DFT results

1. RbKNaSb (P63mc): PBEsol harmonic average of the effective mass of holes over crystal directions 0.678 m0, modulus of rigidity (Hill average) 9.11 GPa, Young's modulus (Voigt–Reuss–Hill average) 22.58 GPa, elastic modulus C11 30.32 GPa, elastic modulus C12 9.15 GPa